Mo(NH2)F3/β-Mo2N(001) (mixed Mo/N termination) | rev-vdW-DF2 | shortest Mo_ads–Mo_surf distance: 2.75 Å | closest F(ads)–Mo(surf) contact: 2.12 Å | closest N(ads)–Mo(surf) contact: 2.16 Å | intra-adsorbate Mo–F bond length: 2.04 Å | intra-adsorbate Mo–N bond length: 2.06 Å | intra-adsorbate N–H bond length: 1.03 Å
CH4 on Ru(10-15) | r2SCAN+rVV10//rev-vdW-DF2 (remark: the same calculation in rev-vdW-DF2 missed its lab check) | adsorption energy (negative values indicate binding): -0.43 eV
palladium monosilicide [No. 62], Pd-rich by 0.2 at.% | RPBE + transition-state theory with r2SCAN vibrations (remark: the same calculation in r2SCAN missed its lab check on diffusion in compounds; a lower path may exist) | local Arrhenius slope −kB ∂ln D/∂(1/T) at 300 °C for net-transport, non-tracer D of whole formula units along c: 1.23 eV | lg(D∥c/(cm²/s)) for net, non-tracer transport of complete formula units, T = 100 °C: -22.3 | lg(D∥c/(cm²/s)) for net, non-tracer transport of complete formula units, T = 300 °C: -16.5 | lg(D∥c/(cm²/s)) for net, non-tracer transport of complete formula units, T = 400 °C: -14.9
Ni2Al3 [No. 164], native nickel interstitial | RPBE (remark: not checked against measurements) | effective E_f of the defect in stoichiometric material at 300 °C: 0.52 eV
bixbyite indium oxide, substitutional calcium on the indium site, indium site of C2 point symmetry, charge q = -1, scattering from mobile carriers omitted, [defect] = 1 × 10²⁶ m⁻³ | r2SCAN + T-matrix and Boltzmann transport (remark: this method missed its lab check on dopants that give free carriers; the defect's scattering is probably a little low) | κL (300 K, defect IFC perturbation only): 13.0 W m⁻¹ K⁻¹
decomposition of adsorbed MoF6 to adsorbed MoF5 and adsorbed F on silicon-terminated tetragonal MoSi2(112) with 16.9 extra silicon atoms preadsorbed per square nanometer, 1.24 nm² surface supercell | rev-vdW-DF2 (remark: this method missed its lab check on clean surfaces' barriers; the surface itself rearranges; the layer rearranges into a lower form than its reference; an adsorbed state may be short-lived; a ligand has nearly left the adsorbed molecule; the layer has a lower arrangement that the search missed; counts from the reactant's rearranged layer; only an estimate, as no saddle converged; further bonds break past the saddle) | Ea of the reverse step, with the products adsorbed apart as the reference: 0.70 eV
SiCl2* ⟶ SiCl* + Cl* dissociation on the mixed Ru/Si-terminated (110) facet of RuSi (CsCl type) | r2SCAN+rVV10//rev-vdW-DF2 (remark: not checked against measurements) | energy of reaction with all species adsorbed separately: 0.42 eV
Lu-doped wurtzite AlN with Lu on 33.3% of cation sites, uniform switching path through layered-hexagonal, (0001) film, ε_biax = +2%, one quasirandom Al32Lu16N48 cell | r2SCAN+rVV10 (remark: not checked against measurements) | ferroelectric switching barrier: 202.7 meV per formula unit | energy offset of the reversed-polarization state from the starting state, without dopant migration: 1.5 meV per formula unit | Psp (half the switching charge along c): 96.6 μC/cm2
amorphous SiO2 with 4.1 OH per nm², Cl atom (in BCl; bonded to B) of the adsorbed product of the step O-H* + O-BCl2* → (O)2BCl* + HCl (earlier: BCl3 binds at O-H and loses Cl as HCl), coverage 0.69 per nm² | r2SCAN on r2SCAN+rVV10 geometries (remark: one small patch, and a learned potential made the glass; the surface is metastable, as it has a lower form; the product may have lower forms) | Bader charge on Cl in the ground state: -0.72 e | Bader charge on Cl in the core-hole state, including the charge of the hole: 0.08 e | number of electrons gained by the adsorbate on core-hole formation from Bader analysis, which overestimates the charge transfer: 0.18
hafnon (hafnium silicate), silicon antisite on the hafnium site, charge -1, spin 1/2, about C1 symmetry, nucleus: Hf with 8 O at 2.07 to 2.27 Å, 6.85 Å from the atom with the most spin | r2SCAN on HSE06 geometries (remark: the isotropic part lacks core polarization) | isotropic hyperfine coupling constant of ¹⁷⁷Hf: 2.42 MHz | axial part (A∥ − A_iso)/2 of the ¹⁷⁷Hf hyperfine tensor: 0.12 MHz
Ru atom inserted into amorphous Y2Si2O7, q = +3, EF = Eg/2 above the VBM, average of the lowest-energy sites of all cells | HSE06 on r2SCAN geometries (remark: not checked against measurements; a learned potential made the glass) | solution energy relative to a free Ru atom: -2.12 eV
O vacancy near the Si4O5N2-on-Si(001) interface after H addition to the defect, 0.3 Å from interface 1 on the amorphous Si4O5N2 side | HSE06 hybrid DFT (remark: one site in one model; this method missed its lab check) | ε(+1/0) − E_VBM, Si: 0.73 eV